{"formula": "diamond cubic Si", "sg": "Fd-3m", "case": "Sn on Si's site next to interstitial C, charge +1, spin 1/2, about Cs symmetry, nucleus: Si with 4 Si at 2.33 to 2.36 Å, 3.2 Å from the atom with the most spin, mean of 2 alike", "xc": "HSE06 hybrid DFT", "remark": "sensitive to the k-mesh; rough, as it's sensitive to the k-mesh; the isotropic part lacks core polarization", "²⁹Si Fermi contact term [MHz]": -30.9, "anisotropic ²⁹Si hyperfine constant b (A∥ = a + 2b) [MHz]": -5.21}
{"formula": "Si2N2O", "sg": "Cmc21", "case": "Zn on Si's site, charge 0, spin 1, about C1 symmetry, nucleus: Si with 1 O at 1.61 Å and 3 N at 1.71 to 1.73 Å, 1.73 Å from the atom with the most spin", "xc": "r2SCAN on HSE06 geometries", "remark": "the isotropic part lacks core polarization", "²⁹Si Fermi contact term [MHz]": 16.4, "anisotropic ²⁹Si hyperfine constant b (A∥ = a + 2b) [MHz]": 0.20}
{"formula": "4H-SiC", "sg": "P63mc", "case": "F on C's site next to N on C's site, 4H polytype, charge +1, spin 1/2, on the hexagonal site of C and the quasi-cubic site of C, about C1 symmetry, nucleus: Si with 3 C at 1.86 to 1.90 Å, with the most spin", "xc": "PBEsol on HSE06 geometries", "remark": "this charge is never the stable one; the isotropic part lacks core polarization", "²⁹Si Fermi contact term [MHz]": -316, "anisotropic ²⁹Si hyperfine constant b (A∥ = a + 2b) [MHz]": -44.5}
{"formula": "alpha-quartz SiO₂", "case": "pair made of B at the Si position and B at the Si position, charge -1, spin 1/2, about C1 symmetry, nucleus: Si with 4 O at 1.59 to 1.63 Å, 3.42 Å from the atom with the most spin", "xc": "r2SCAN on HSE06 geometries", "remark": "the isotropic part lacks core polarization", "²⁹Si Fermi contact term [MHz]": 3.38, "anisotropic ²⁹Si hyperfine constant b (A∥ = a + 2b) [MHz]": -0.43}
{"formula": "beta-Si₃N₄", "sg": "P6₃/m", "case": "pair made of P at the Si position and P at the Si position, charge +1, spin 1/2, about C1 symmetry, nucleus: Si with 4 N at 1.73 to 1.76 Å, 2.94 Å from the atom with the most spin", "xc": "r2SCAN on HSE06 geometries", "remark": "this charge is never the stable one; the isotropic part lacks core polarization", "²⁹Si Fermi contact term [MHz]": -21.7, "anisotropic ²⁹Si hyperfine constant b (A∥ = a + 2b) [MHz]": -0.85}
{"formula": "zinc-blende SiGe", "case": "pair made of P at the Ge position and a Si-site vacancy, an ordered alloy, charge -1, spin 1, about C3v symmetry, nucleus: Si with 4 Ge at 2.40 to 2.43 Å, 2.43 Å from the atom with the most spin, mean of 6 alike", "xc": "HSE06 hybrid DFT", "remark": "the ground state is unsure; the isotropic part lacks core polarization", "²⁹Si Fermi contact term [MHz]": -16.8, "anisotropic ²⁹Si hyperfine constant b (A∥ = a + 2b) [MHz]": -3.21}
{"formula": "monoclinic HfO₂", "sg": "P2₁/c", "case": "Si at the Hf position, charge +1, spin 1/2, about C1 symmetry, nucleus: Si with 5 O at 1.71 to 1.88 Å, part of the defect, 2.76 Å from the atom with the most spin", "xc": "r2SCAN on HSE06 geometries", "remark": "the isotropic part lacks core polarization", "²⁹Si Fermi contact term [MHz]": 16.7, "anisotropic ²⁹Si hyperfine constant b (A∥ = a + 2b) [MHz]": -0.48}